Computed values

Q: What does r²SCAN give for RhSbO4 (No. 109)?
A: The highest polar longitudinal frequency is 772 cm-1.